Task: estimate the r2SCAN+rVV10 result for zb-GaN:Mg,Sn with Mg on 4.17% and Sn on 4.17% of cation sites (stress-free, one quasi-random Ga44Mg2Sn2N48 cell).
Answer: Ga effective coordination number 4.0, mean bond length at Ga sites 1.947 Å, Sn effective coordination number 4.0, mean bond length at Sn sites 2.049 Å, Mg effective coordination number 4.0 and mean bond length at Mg sites 2.034 Å